dielectric-dependent range-separated hybrid r²SCAN run on Fe_Mo+V_S defect complex in free-standing 2H-MoS2 single layer finished: most stable charge with Fermi level in mid gap = 0.00 e, highest stable charge = 1 e, lowest stable charge = -1 e